Q: What does GGA-PBEsol give for LaCuSnS₃ (P2₁/m, No. 11)?
A: The static relative permittivity is 25.

Q: What does GGA-PBEsol give for MgCdZn₂TeS₃ (Cm, No. 8) (remark: doubtful)?
A: The static relative permittivity is 10.

Q: What does r²SCAN give for CdNbNi2 (P4/mmm) (on the lattice of CdNbPt2)?
A: The ⟨dNN⟩ is 2.770 Å and the ⟨dNN⟩ (Ni site, 12-fold coordination) is 2.867 Å.

Q: What does HSE06+D3 give for solid hydrogen peroxide (HO) (P = 4 GPa)?
A: The dilatation ΔV/V is -12.49 %.